Calculated properties

Crystal  Functional  Result
ZrN (B1) with N richness of 0.33  GGA-PBE  average WF 2.28 eV; facet-to-facet variation in work function 132 meV
Al3Sc (L12) at Sc richness 0.8  GGA-PBE  average WF 4.02 eV; average surface stress τ_avg 1.30 N/m
NiAl (B2) with Al richness of 1  GGA-PBE  average WF 4.53 eV
Cu3Au-type Pd3Au at Au richness 1  VASP (PBEsol)  average WF 5.33 eV; facet-to-facet variation in work function 6 meV; average surface stress τ_avg 0.312 N/m
RhMg (B2) with Mg richness of 1  Ours   (PBE, five facets)  average WF 3.05 eV; average surface stress τ_avg -0.0738 N/m
PtAl2 (C1) with Al richness of 0.75  GGA-PBE  average WF 4.18 eV; average surface stress τ_avg -0.466 N/m
TiRe (B2) at Re richness 0.2  GGA-PBE  average WF 3.38 eV; average surface stress τ_avg 0.0490 N/m
RhAl (B2) with Al richness of 0.8  GGA-PBE  average WF 4.36 eV; facet-to-facet variation in work function 299 meV
TiRu (B2) with Ru richness of 0.73  GGA-PBE  average WF 3.99 eV